According to PBEsol, Sb2S3 (P21/m, monoclinic) has an E_f of -0.27 eV/atom. When Sb2S3 (Pnma) is measured, the formation enthalpy is -36 kcal/mol (298 K).
At the r²SCAN+rVV10 level, ThBiPo (Pnma, orthorhombic) shows an E_f of -0.78 eV/atom.
At the r2SCAN level, Au2Sb4Te3 (P-3m1, trigonal) shows an E_f of -0.02 eV/atom.
At the r2SCAN level, YAgS2 (I41md) shows an E_f of -1.54 eV/atom.
According to PBE, In6Te4Se5 (Cm, monoclinic) has an E_f of -0.41 eV/atom.
According to r2SCAN, YTc2Si2B (P4/mmm, tetragonal) has an E_f of -0.68 eV/atom.
According to r2SCAN, Cd2ZnO3 (R3m, rhombohedral) has an E_f of -1.29 eV/atom.
At the HSE06 level, CuAlSeS (Pmm2, orthorhombic) shows an E_f of -0.88 eV/atom.
According to r2SCAN, RuH3 (Pm-3m, cubic) has an E_f of 0.31 eV/atom.
According to rev-vdW-DF2, ReTe2 (P-1, triclinic) has an E_f of -0.05 eV/atom.
At the r2SCAN level, TiBi (P4/nmm, tetragonal) shows an E_f of -0.21 eV/atom.
At the r²SCAN+rVV10 level, NaICl6 (R-3, rhombohedral) shows an E_f of -0.73 eV/atom.